[r2SCAN] intermetallic Nb6NiSn (#200): B0 = 163 GPa
[r2SCAN] Li2BaGeS4 (I-42m): B0 = 43 GPa